First-principles data

InAl2B2As5 (space group #8), Cd-on-Al substitution (site 2 of 2), site fraction 1/6 by SevenNet-0 (machine-learned potential) -> substitution energy 1.00 eV
PdZnF6 (space group #148), (11-20) face, 10.0 Å thick by HSE06 -> electron affinity 7.29 eV
Au2SbTe (space group R-3m) by r²SCAN -> density of states within about 0.2 eV of the Fermi level 0.517 states/eV per atom, mean Fermi velocity 9.319 10⁵ m/s
WPd12 (space group #204), (001) face, 7.3 Å thick by HSE06 -> work function 4.94 eV
Ta2Se, neutral Ta vacancy (14-fold site) in a sheet, 54-atom cell, Se-rich by r2SCAN+SOC (remark: doubtful: it includes the strain energy of another functional's geometry) -> defect formation energy 2.42 eV
Ti4In2C (space group #141), Nb-on-Ti substitution (13-fold site), site fraction 1/16 by HSE06 -> density of states within about 0.4 eV of the Fermi level 0.498 states/eV per atom
Sn2Ge2S3Se5, 2D form by r²SCAN (remark: doubtful) -> ionization energy 6.40 eV
ScRh6P4 (space group #174) by optPBE-vdW -> density of states within about 0.4 eV of the Fermi level 0.478 states/eV per atom
Sc4PtCu2Al (space group R-3m), (11-20) surface, 11.5 Å film by r²SCAN -> density of states within about 0.2 eV of the Fermi level 0.750 states/eV per atom
InGa2AlSb4 (space group #111), Ni-on-Ga substitution, site fraction 1/8 by HSE06 (remark: doubtful: it includes the strain energy of another functional's geometry) -> substitution energy 1.77 eV
cadmium(II) sulfide (space group #160), (11-20) face, 4.1 Å thick by LDA -> ionization energy 6.24 eV; vs observed: CdS (P63mc): ionisation energy 7.21 eV
Sr2Pd3AuGa4 (space group P-4m2), Li substituting for Ga (site 1 of 3), 1 in 16 by r²SCAN -> lattice constant a 4.491 Å, lattice constant c 10.10 Å, mean distance from the doped site to its 4 nearest neighbours 2.672 Å, change in volume per atom 0.189 %